Cs$_{2}$SrEuSb$_{2}$ [P$\bar{4}$m2, No. 115] / r²SCAN+rVV10 shifted to the HSE06 gap / refractive index at 589 nm (across c): 2.69 / refractive index at 589 nm (along c): 2.65
C3H6F3O3SSe2 [P-1] / r²SCAN+rVV10 shifted to the HSE06 gap / refractive index at 589 nm (at 45° from c): 1.71 / refractive index at 589 nm (at 45° from a): 2.32 / refractive index at 589 nm (at 9° from b): 3.01
PbSnCl$_{4}$ [P2$_{1}$/c, No. 14] / r²SCAN+rVV10 shifted to the HSE06 gap / refractive index at 589 nm (at 37° from a): 2.26 / refractive index at 589 nm (along b): 2.27 / refractive index at 589 nm (at 37° from c): 2.27
Na$_{2}$CdPtO$_{4}$ [P2/m, No. 10] / r²SCAN shifted to the HSE06 gap / refractive index at 589 nm (at 35° from a): 2.06 / refractive index at 589 nm (at 15° from c): 2.26 / refractive index at 589 nm (along b): 2.30
Sr$_{2}$YAgSe$_{4}$ [P2/m, No. 10] / r²SCAN+rVV10 shifted to the HSE06 gap / refractive index at 589 nm (at 34° from a): 2.56 / refractive index at 589 nm (along b): 2.63 / refractive index at 589 nm (at 15° from c): 2.65
Li$_{2}$Nb$_{4}$O$_{11}$ [C2/m, No. 12] / r²SCAN+rVV10 shifted to the HSE06 gap / refractive index at 589 nm (along b): 1.98 / refractive index at 589 nm (at 23° from a): 2.03 / refractive index at 589 nm (at 66° from c): 2.14
Hg$_{2}$PBrCl [C2/m, No. 12] / r²SCAN+rVV10 shifted to the HSE06 gap / refractive index at 589 nm (at 45° from a): 2.69 / refractive index at 589 nm (at 18° from c): 2.82 / refractive index at 589 nm (along b): 2.82
K$_{2}$Tl$_{4}$O$_{7}$ [P$\bar{3}$1m, No. 162] / r²SCAN shifted to the HSE06 gap / refractive index at 589 nm (across c): 2.53 / refractive index at 589 nm (along c): 2.29
Li$_{8}$PoO$_{6}$ [R$\bar{3}$, No. 148] / r²SCAN shifted to the HSE06 gap / refractive index at 589 nm (across c): 1.98 / refractive index at 589 nm (along c): 2.02
Ca$_{2}$InGaF$_{8}$ [P2/m, No. 10] / r²SCAN shifted to the HSE06 gap / refractive index at 589 nm (at 16° from c): 1.61 / refractive index at 589 nm (along b): 1.65 / refractive index at 589 nm (at 16° from a): 1.71
K$_{3}$Cu$_{3}$P$_{2}$ [R$\bar{3}$m, No. 166] / r²SCAN shifted to the HSE06 gap / refractive index at 589 nm (across c): 3.60 / refractive index at 589 nm (along c): 2.70
NaGaSi$_{3}$O$_{8}$ [P$\bar{1}$, No. 2] / r²SCAN shifted to the HSE06 gap / refractive index at 589 nm (at 23° from a): 1.55 / refractive index at 589 nm (at 59° from b): 1.55 / refractive index at 589 nm (at 33° from b): 1.56